Computed values

orthorhombic VIr by r2SCAN+D4 => V spin magnetic moment m_s 0.00 μ_B
L21 Ru₂VGe by BLYP => V spin magnetic moment m_s 1.00 μ_B
1T-VSe₂ by revPBE+D3 => V spin magnetic moment m_s 0.39 μ_B
Magnéli phase V₄O₇ by vdW-DF2 => V spin magnetic moment m_s 1.30 μ_B
Cl3 V1 (R3̄) by B3LYP => V spin magnetic moment m_s 1.76 μ_B
C40 VSi₂ (P6₄22) by r2SCAN+rVV10 => V spin magnetic moment m_s 0.17 μ_B
A15 V₃Ge by B3LYP => V spin magnetic moment m_s 1.36 μ_B
MoPt2-type VPt₂ by r2SCAN+D3 => V spin magnetic moment m_s 1.02 μ_B